Calculated properties

[MS-B86bl] MgZn6Se5Te2 (R3m), Au substituting for Zn (site 2 of 6), 1 in 18 (remark: doubtful: it includes the strain energy of another functional's geometry): energy of substitution = 1.19 eV
[r2SCAN+SOC] Y3MgZnGa (Cm): electronic DOS in a window of about ±0.4 eV centered on the Fermi energy = 0.652 states/eV per atom, excess enthalpy over a mechanical mixture of P-3m1 Y3Zn2Ga and P-3m1 Y3Mg2Ga = -12.27 meV atom⁻¹
[MACE-MPA-0 (machine-learned potential)] ordered Sn0.375Si0.125Ge0.5 (Amm2), neutral vacant tin site (VSn) (next to 2 Ge, 1 Si and 1 Sn), vs. pure elements, 32 atoms/cell (remark: doubtful: a label or description may not fit the structure that was computed): ΔE_f = 1.01 eV
[PBEsol] Sc3RhNi2 (110) (P4/mmm), d_slab = 8.9 Å: calculated E_gap = 0.00 eV
[r²SCAN] Ta7Mo (P-1), tantalum-site vanadium (next to 4 Mo and 4 Ta), 1/28 substitution: energy of substitution = 0.39 eV
[PBEsol] BaMgIn3 (I4mm), neutral In vacancy (5-fold site), 25-atom cell: electronic DOS in a window of about ±0.4 eV centered on the Fermi energy = 0.463 states/eV per atom
[r²SCAN] CsMgInAs2 (010) (C2/m), d_slab = 6.6 Å: calculated E_gap = 0.00 eV
[MACE-MPA-0 (machine-learned potential)] Li12Ta3BiO16 (R3m): bulk modulus = 95 GPa
[r²SCAN] ordered Si0.5Ge0.5 (0001) (P-6m2), 6.4 Å layer with hydrogen surface passivation: ionisation energy = 4.72 eV
[MS-B86bl] Mg2Cu4Si2S2SbTe5 (P1), two solute atoms far from each other: calculated largest E_g near the Fermi energy = 1.084 eV, calculated gap between the highest occupied and lowest unoccupied levels = 0.000 eV
[HSE06] Y3Pt8Cu (Cm), neutral yttrium-on-platinum antisite defect (YPt) (site 1 of 4), 36-atom simulation cell: electronic DOS in a window of about ±0.4 eV centered on the Fermi energy = 0.387 states/eV per atom
[HSE06+D3(BJ)] SnAu2F8 (P-1), freestanding sheet, 1L (remark: doubtful): conduction-band effective mass = 2.48 m₀
[PBEsol] Cd4Hg3S6Se (R3m), neutral vacant sulfur site (VS) (site 1 of 6), vs. pure elements, 42 atoms/cell: ΔE_f = 2.77 eV
[r²SCAN] ordered CaGa1.5Al0.5 (010) (Cm), d_slab = 9.0 Å: electronic DOS in a window of about ±0.2 eV centered on the Fermi energy = 0.498 states/eV per atom
[PBEsol] TiCo2Al2 (I4/mmm), titanium-site zirconium (ZrTi), 1/5 substitution: lattice parameter a = 2.787 angstrom, cell length c = 17.02 angstrom, mean distance between the dopant and its 12 nearest neighbours = 2.866 angstrom, atomic volume change ΔΩ/Ω_0 = 1.780 %
[HSE06+D3] Bi7SbS12 (Pm): calculated E_gap = 2.04 eV